{"compound": "gaseous SnH2(iPr)", "system": "name: dihydrido(isopropyl)tin", "method": "binary-encounter-Bethe (BEB) theory on Hartree-Fock orbitals with an ωB97M-V threshold", "remark": "not checked against measurements", "electron-impact total ionization cross section (TICS) at 50 eV [Å²]": 12.9, "electron-impact total ionization cross section (TICS) at 70 eV [Å²]": 13.2, "electron-impact total ionization cross section (TICS) at 100 eV [Å²]": 12.5, "electron-impact total ionization cross section (TICS) at 200 eV [Å²]": 9.46, "electron-impact total ionization cross section (TICS) at 500 eV [Å²]": 5.37, "electron-impact total ionization cross section (TICS) at 1000 eV [Å²]": 3.21}
{"compound": "a 4-layer stack of MoSe2 in AbA BcB AbA BcB stacking", "system": "sites lettered from the bottom, anions in capitals", "method": "optB86b-vdW", "remark": "not checked against measurements", "Δz between the facing atomic planes of layers 1 and 2 (bottom layer = 1) [angstrom]": 3.166, "Δz between the facing atomic planes of layers 2 and 3 (bottom layer = 1) [angstrom]": 3.169, "Δz between the facing atomic planes of layers 3 and 4 (bottom layer = 1) [angstrom]": 3.169}
{"compound": "gaseous CoCl2(PH3)", "method": "PBE0-D3(BJ)", "min. d(Co-Cl) (central atom–ligand) [angstrom]": 2.133, "longest center-to-ligand Co-Cl distance [angstrom]": 2.144, "Co-P internuclear separation (center-ligand) [angstrom]": 2.394, "IAO partial charge of the central Co atom [e]": 1.12, "QTAIM atomic charge q(Co) at the central atom [e]": 1.08}
{"compound": "Pca2_1 HfO2:Zr (25% of cation sites) with the dopants placed in successive adjacent cation planes perpendicular to the polar phase's c axis", "system": "σ = 0, Hf24Zr8O64 supercell", "method": "r2SCAN+rVV10", "average QTAIM atomic charge of Zr [e]": 2.69, "average QTAIM atomic charge of Hf [e]": 2.73, "average QTAIM atomic charge of O [e]": -1.36}
{"compound": "hydroxylated m-HfO2(-111) with terminal and bridging OH coverages of 2.3 and 2.3 nm⁻²", "system": "Br atom (bonded to Hf, and to Hf of the surface; one of 3 alike) of intact adsorbed HfBr4, adsorbed at a surface density of 0.76 × 10¹⁴ per cm²", "method": "HSE06 ΔSCF on r2SCAN+rVV10 geometries", "remark": "not checked against measurements; at best metastable, as a reacted form is lower; a bond of the surface opens", "EB(Br 3d5/2) − EB(Br 3d5/2, Br bonded to Hf in HfBr4 gas) [eV]": -2.25}
{"compound": "4H-SiC", "space_group": "No. 186", "system": "K replacing C (KC), Wyckoff 2b site, 4-fold coordinated by Si, mean neighbour distance 1.88 Å", "method": "DD-RSH-CAM", "remark": "a lower state may be missing", "luminescence band width at 300 K for capture of an electron by the defect with charge +2 [eV]": 0.33}
{"compound": "amorphous InGaZnO4 generated with a cooling rate of 3 K/ps", "system": "O atom (bonded to 2 In and 1 Ga; 3.51 Å from the defect) at interstitial H (charge -1; as H on metal; nearest metals Zn at 1.8 Å, In at 1.9 Å, Zn at 2.5 Å, In at 3.4 Å and Zn at 3.5 Å)", "method": "LAK on r2SCAN geometries", "remark": "such values missed their lab check; a learned potential made the glass; usually not the lowest form at this charge; includes a lasting rearrangement of the glass", "¹⁷O quadrupolar coupling constant C_Q [MHz]": 5.37}
{"compound": "the reaction SiHF2* → SiHF* + F* on Si-terminated NiSi2(111)", "method": "RPBE//rev-vdW-DF2", "intrinsic activation energy of the surface step, from the adsorbed reactant [eV]": 1.04}
{"compound": "first transition state in the aqueous cleavage of the Zn-O bond of Zn(OH)(H2O)2-OZn(OH)(H2O)2 (a cluster model of an oxide of In, Ga, Zn or Sn, such as IGZO or ITO) by F⁻", "system": "3 further explicit waters, etchant at 1 mol/L, a path on which the metal first binds the new group; at this point: Zn-F forms", "method": "ωB97M-V/SMD//B3LYP-D4", "Wiberg index of the scissile Zn–O bond to the leaving group": 0.19, "intrinsic atomic orbital (IAO) charge on the Zn center [e]": 1.54, "IAO-derived partial atomic charge on the O being displaced [e]": -1.16, "Zn-F Wiberg bond order (forming bond)": 0.05}
{"compound": "reaction Ru(CH2CHCHCH2)(PhEt)* → Ru(PhEt)* + CH2CHCHCH2* on Ru(0001) precovered with 10.1 H per nm²", "system": "1.59 nm² cell, PhEt: ethylbenzene", "method": "optB88-vdW//rev-vdW-DF2", "remark": "the same calculation in rev-vdW-DF2 missed its lab check on clean surfaces' barriers; the barrier may be far too high, as the path may not begin at the reactant's lowest pose; the search may have missed a lower arrangement of the layer; the saddle is mainly another motion than the bond's breaking", "intrinsic activation energy of the surface step, from the adsorbed reactant [eV]": 1.50, "apparent activation energy relative to the gas-phase reactant [eV]": -1.25, "ΔEa,app (covered − clean), with gas-phase reference states [eV]": 1.41}
{"compound": "amorphous In-Ga-Zn oxide (In:Ga:Zn = 5:1:6)", "system": "In atom (bonded to 6 O at 2.13 to 2.36 Å), defect-free, quenched sample 4", "method": "r2SCAN", "remark": "such values missed their lab check, which had only other elements; a learned potential made the glass", "¹¹⁵In NMR quadrupolar coupling parameter C_Q [MHz]": 215, "quadrupole asymmetry parameter η": 0.88}
{"compound": "reaction Zr(CH3NCH2)(N(CH3)2)3* → Zr(N(CH3)2)3* + CH3NCH2* on Si-terminated ZrSi2(021) (axes c < a < b)", "method": "rev-vdW-DF2", "remark": "this method puts whole depositions too far uphill", "reaction energy at infinite separation of the adsorbed species [eV]": 0.08}